First-principles data

HSE06 gives CuPtSbS₂ (Cmc2₁) a calculated E_g of 0.41 eV. r2SCAN+rVV10 gives La₅SnSe₄ (I4/m) a density of 6.32 g/cm3, a formation energy with respect to competing phases of 2 meV atom⁻¹, a cohesive energy of the solid of 5.56 eV atom⁻¹ and a total density of states (TDOS) at E_F of 0.47 per eV per atom.